[ωB97M-V/SMD//B3LYP-D4] transition structure of aqueous-phase In-N bond cleavage in InCl2(H2O)-NHIn(OH)2(H2O), a cluster representing InN, by OH⁻, 3 further explicit waters, etchant at 1 mol/L, hydrolysis; at this point: In-N breaks: Wiberg index of the scissile In–N bond to the leaving group = 0.09, charge of the central In in Knizia's intrinsic atomic orbital scheme = 1.29 e, IAO charge q(N) of the leaving atom = -1.03 e